| Crystal | System | Functional | Remark | Segregation energy from an interstitial site in bulk NiAl (negative if bound) (most stable site) [eV] |
|---|---|---|---|---|
| C interstitial at the NiAl(110)/wurtzite AlN(000-1) CSL interface with N-terminated AlN | A = 0.93 nm² per solute, coincidence lattice of 8:11 surface meshes, azimuthal rotation 12.4°, AlN strained by 3.7% and -2.7% | PBEsol | not checked against measurements; an idealized interface, with no sites tried inside the AlN | -1.81 |